Computed values

With HSE06, we obtain for the intermetallic Pd8AgGa2 (110) surface (C2/m, no. 12) (t_film = 3.8 Å) (remark: doubtful: it includes the strain energy of another functional's geometry) a surface energy γ of 1.43 J/m^2.
Calculations on the (010) surface of CrMoAs2 (Pmc21) (6.2 Å film) with PBEsol yield a workfunction of 3.48 eV.
With r2SCAN, we obtain for the (100) surface of Pd2Cu2Sn (C2/m) (12.6 Å film) a workfunction of 4.48 eV.
With r2SCAN, we obtain for a lead-on-gallium substitution (next to 3 As and 1 P) in InGa3PAs3 (P1, no. 1) (1 in every 12 substituted) (remark: doubtful) a substitution energy of 1.67 eV.
Calculations on a scandium-on-hafnium substitution in intermetallic HfPt2Ni (P4/mmm, no. 123) (1 in every 8 substituted) with r2SCAN+rVV10 (remark: doubtful) yield a mean density of states in a window of roughly ±0.4 eV centred on EF of 0.233 states/eV per atom.
With r2SCAN, we obtain for a calcium-on-magnesium substitution in magnesium manganese oxide Mg2MnO3 (C2/m, no. 12) (1 in every 8 substituted) a net spin magnetic moment per cell of 0.000 Bohr magnetons and a largest local spin magnetic moment μ_spin of 4.370 Bohr magnetons.
Calculations on the intermetallic Sr2CaIr (010) surface (Pnma, no. 62) (t_film = 4.8 Å) with r2SCAN (remark: doubtful) yield a mean density of states in a window of roughly ±0.2 eV centred on EF of 0.510 states/eV per atom.
With HSE06, we obtain for a (11-20)-oriented film of potassium iridium fluoride KIrF6 (thickness: approx. 8 Å, indexing: ordered cell, substitution: Br for outermost F) (remark: doubtful: the cells may be in different spin or electronic states, so their differences needn't come from the stated change) a valence band maximum below the vacuum level of 6.64 eV.